Computed values

When GaSb2P2As (P3m1) is calculated with LDA, the volume is 26.4 A^3/atom.
When VZrTi2Si8 (Amm2) is calculated with r2SCAN, the density is 4.412 g/cc, the mean NN distance is 2.493 angstrom, the unit cell dimension a is 7.139 angstrom, the cell length b is 3.546 angstrom, the unit-cell parameter c is 13.76 angstrom and the mean distance between the vanadium site and the 10 closest atoms is 2.673 angstrom.
When VWS4 (P-6m2) is calculated with PBE+D3(BJ), the total magnetic moment per atom is 0.12 μ_B/atom.
When CsCaHfNbO6 (F-43m) is calculated with PBEsol, the density is 6.578 g/cc, the mean NN distance is 2.185 angstrom, the unit cell dimension a is 8.172 angstrom and the mean distance between the cesium site and the 12 closest atoms is 2.889 angstrom.
We ran LDA on W3MoS7Se (P3m1) (+2% biaxial strain in the (0001) plane) and found that its volume is 18.0 A^3/atom.
When KTiOSe (Pmm2) (under biaxial strain of +1.5% in the (100) plane) is calculated with SCAN, the maximum local spin moment is 0.891 μ_B.
When CaZrC4 (P-1) (P-1 order with 50% unlike pairs) is calculated with LDA, the mean density of states in a window of roughly ±0.4 eV centred on E_F is 0.231 states/eV per atom.
When Y2VP2O2 (P-6m2) (under 2.5 GPa pressure) is calculated with PBE, the volume is 17.2 A^3/atom.